DFT results

Task: estimate the r2SCAN+rVV10 result for BaAu2Bi2 in P2_1/m.
Answer: density of states at the Fermi energy including spin-orbit interaction 0.31 per eV per atom

Q: What does r²SCAN give for Ir2TiGe in I4/mmm?
A: The density of states at the Fermi energy including spin-orbit interaction is 0.14 per eV per atom.

Task: estimate the r²SCAN result for Sc5Sn3As in P63/mcm.
Answer: density of states at the Fermi energy including spin-orbit interaction 0.33 per eV per atom

Task: estimate the r²SCAN result for CrCuAu6 in P4/mmm.
Answer: density of states at the Fermi energy including spin-orbit interaction 0.31 per eV per atom

Task: estimate the r²SCAN result for RhPt3Ga in Cmcm.
Answer: density of states at the Fermi energy including spin-orbit interaction 0.77 per eV per atom

Task: estimate the r²SCAN result for Ca3Cu2Au4 in C2/m.
Answer: density of states at the Fermi energy including spin-orbit interaction 0.34 per eV per atom

Task: estimate the r²SCAN result for MgIrZn4 in P6/mmm.
Answer: density of states at the Fermi energy including spin-orbit interaction 0.22 per eV per atom and E_coh with spin-orbit coupling 2.57 eV per atom

Q: What does r²SCAN give for Mg2IrSb in P6_3/mmc?
A: The density of states at the Fermi energy including spin-orbit interaction is 0.21 per eV per atom.